DFT results

- Ca2Pt7InP3 in I-4m2: r²SCAN B0 163 GPa